Computed values

| Formula | System | Theory | Remark | Lowest-formation-energy charge state across the whole amorphous In2O3 band gap [e] |
|---|---|---|---|---|
| an O vacancy with added F near the interface of amorphous HfO2 on amorphous In2O3 | 2.0 Å into the amorphous HfO2 from interface 1 | DFT (r2SCAN) | one site in one model; shallow levels aren't counted | 1 |